Simulation summary

1. ScInNb2O8 (P2): PET-OMAD-S (machine-learned potential) incompressibility 166 GPa